First-principles data

NiRh3As2 (Ibam) was studied in r2SCAN, where its PDOS(E_F) of nickel 3d orbitals per eV per atom of Ni equals 0.44, its PDOS(E_F) of rhodium 4d orbitals per eV per atom of Rh equals 0.56, its PDOS(E_F) of arsenic 4s orbitals per eV per atom of As equals 0.048 and its PDOS(E_F) of arsenic 4p orbitals per eV per atom of As equals 0.15.
Within r2SCAN, ScZnGaSi (scandium zinc gallium silicide) (Pmmm, No. 47) is found to have an average QTAIM charge of Sc of 1.41 e, an average QTAIM charge of Zn of -0.16 e, an average QTAIM charge of Ga of -0.37 e and an average QTAIM charge of Si of -0.89 e.
Within r2SCAN, BaNi₆As₂ (barium nickel arsenide) (P4/mmm, No. 123) is found to have a number of electrons in occupied 4p states per As atom of 4.1 and a mean energy of the filled arsenic 4p states measured from the Fermi level of -3.85 eV.
Within r²SCAN+rVV10, LiTl₂NbS₄ (lithium thallium niobium sulfide) (Fddd, No. 70) is found to have a main component V_zz of the EFG tensor at Nb of -0.83 ×10²¹ V/m², a Nb-site field-gradient asymmetry parameter of 0.66, a Nb quadrupolar coupling constant C_Q (absolute value) of 6.39 MHz, a frequency of the uppermost Nb NQR line of 1.03 MHz, a main component V_zz of the EFG tensor at S of -2.38 ×10²¹ V/m² and a S-site field-gradient asymmetry parameter of 0.80.
NiPt₃Al₂ intermetallic (Cmmm, No. 65) was studied in r2SCAN, where its formation energy equals -0.84 eV/atom.
Mg₃CuGa₃Ge₂ (magnesium copper gallium germanide) (P6̄2m, No. 189) was studied in r2SCAN, where its B_0 equals 72 GPa.
Within HSE06, FrRbNaSb (P-3m1) is found to have a theoretical bandgap of 0.78 eV.
Tl₄NpO₅ (thallium neptunium oxide) (I4/m, No. 87) was studied in r2SCAN, where its formation energy equals -1.72 eV/atom.